Simulation summary

r2SCAN+SOC run on WZrSiN (space group R3m), pressurized to 20 GPa finished: density of states within about 0.2 eV of the Fermi energy = 0.523 states/eV per atom, average Fermi velocity = 4.037 10⁵ m/s
DFT (PBE) run on MnHfSr2O6 (space group P4/mmm) (remark: not the ground state) finished: net magnetization = 0.30 μB/atom